Calculated properties

Li2CoO3 [Fddd, #70] | r2SCAN+U | net magnetic moment: 0.00 μB per atom
V2SiO6 [C2/m, #12] | r2SCAN+U (remark: the magnetic order is undecided) | net magnetic moment: 0.22 μB per atom
V8GaC4 [C2/m, #12], (31-1)-oriented surface | r2SCAN | work function: 4.08 eV
SrCuCrF6 [P-1, #2] | r2SCAN+U (remark: the magnetic order is undecided) | largest atomic moment: 2.39 μB | magnetisation: 0.26 T | lead of parallel spins over the best other order: 0.0 meV per magnetic atom
InSiS [R3m, #160] | r2SCAN+rVV10 | volume: 25.1 Å³ per atom
K3LiGe2Si2 [Pnma, #62], (001)-oriented surface | r2SCAN | surface energy: 0.26 J/m²
Ti3Si [P4_2/n, #86] | r2SCAN | volume: 16.4 Å³ per atom
CaF2-type cobalt disilicide | r2SCAN | density: 5.09 g/cm³ | energy above competing phases: -82 meV/atom | cohesive energy: 5.09 eV/atom | states at Fermi level: 0.32 per eV per atom [experimental value: density 4.94 g/cm³ (fluorite, pycnometry), cohesive energy 341.1 kcal/mol (latent heat of sublimation)]